gaseous NbCl5(C2H4) was studied in PBE0-D3(BJ), where its shortest Nb-Cl distance (centre to ligand) equals 2.241 Å, its longest Nb-Cl distance (centre to ligand) equals 2.320 Å, its Nb-C distance (centre to ligand) equals 2.977 Å, its intrinsic atomic orbital charge on the central Nb equals 1.29 e and its Bader charge on the central Nb equals 2.44 e.
gaseous NbCl4(SMe) was studied in PBE0-D3(BJ), where its shortest Nb-Cl distance (centre to ligand) equals 2.272 Å, its longest Nb-Cl distance (centre to ligand) equals 2.309 Å, its Nb-S distance (centre to ligand) equals 2.345 Å, its intrinsic atomic orbital charge on the central Nb equals 1.21 e and its Bader charge on the central Nb equals 2.32 e.
Within ωB97X-D3(BJ), gaseous NbCl4(NHMe)⁻ (doublet, anion of: tetrachloro(methylamido)niobium) is found to have a shortest Nb-Cl distance (center to ligand) of 2.355 Å, a longest Nb-Cl distance (center to ligand) of 2.435 Å, a Nb-N distance of 1.941 Å, a smallest Cl-Nb-Cl angle of 90 degrees, a largest Cl-Nb-Cl angle of 179 degrees and a smallest Cl-Nb-N angle of 86 degrees.
Within PBE0-D3(BJ), gaseous NbCl4Br is found to have a shortest Nb-Cl distance (centre to ligand) of 2.263 Å, a longest Nb-Cl distance (centre to ligand) of 2.312 Å, a Nb-Br distance (centre to ligand) of 2.413 Å, an intrinsic atomic orbital charge on the central Nb of 1.24 e and a Bader charge on the central Nb of 2.38 e.